DFT results

Ni3Al (Pm-3m), I trapped at a vacancy of Ni, I next to 11 Ni and 1 Al, one Al atom moved from its own site to a site of Ni, including the vacancy's formation, I taken from I2 gas, removed Ni referred to the pure element; RPBE on rescaled r2SCAN geometries (remark: not checked against measurements; run without spin, though r2SCAN would give the crystal moments); solution energy E_sol excluding zero-point energy 3.07 eV; heat of solution with the ZPE correction calculated in r2SCAN 3.09 eV
tantalum(III) nitride (TaN) (P6̄2m, No. 189), Pt dopant on a Ta site, most stable of the symmetry-inequivalent sites; optB86b-vdW on r2SCAN geometries (remark: not checked against measurements; may not be converged with the cell's size); solution energy of Pt relative to bulk Pt and bulk Ta 4.04 eV
platinum dialuminide (PtAl₂) (Fm3̄m, No. 225), Au dopant on an Al site, Δμi ≤ 0 and vacancy E_f ≥ 0 as the only bounds on the rich limits, no limits from other compounds; optB86b-vdW on r2SCAN geometries (remark: not checked against measurements); dissolution energy of Au from bulk Au (Pt-rich) -0.01 eV; dissolution energy of Au from bulk Au (Al-rich) 1.32 eV
dinickel silicide (Ni₂Si) (Pnma, No. 62), Cr dopant on a Ni site, most stable of the symmetry-inequivalent sites; PBEsol on r2SCAN geometries (remark: not checked against measurements); solution energy of Cr relative to bulk Cr and bulk Ni 1.13 eV
titanium diboride (TiB₂) (P6/mmm, No. 191), Mg dopant on a Ti site, Δμi ≤ 0 and vacancy E_f ≥ 0 as the only bounds on the rich limits, no limits from other compounds; RPBE on r2SCAN geometries (remark: not checked against measurements; may not be converged with the cell's size); dissolution energy of Mg from bulk Mg (Ti-rich) 3.08 eV; dissolution energy of Mg from bulk Mg (B-rich) -0.03 eV
titanium monosilicide (TiSi) (Pnma, No. 62), La dopant on a Ti site, Δμi ≤ 0 and vacancy E_f ≥ 0 as the only bounds on the rich limits, no limits from other compounds; optB86b-vdW on r2SCAN geometries (remark: not checked against measurements); dissolution energy of La from bulk La (Ti-rich) 3.05 eV; dissolution energy of La from bulk La (Si-rich) 1.50 eV
Mo2C (Pbcn), Zn on C's site, rich limits set by the pure elements or spontaneous vacancies, ignoring other compounds; RPBE on r2SCAN geometries (remark: not checked against measurements); dissolution energy of Zn from bulk Zn (Mo-rich) 4.32 eV; dissolution energy of Zn from bulk Zn (C-rich) 4.87 eV
additional niobium atom in the amorphous TaB₂ matrix, starting positions at the largest voids, after relaxation, mean over sites; RPBE on r2SCAN geometries (remark: not checked against measurements; a learned potential made the glass); solution energy relative to bulk Nb -0.27 eV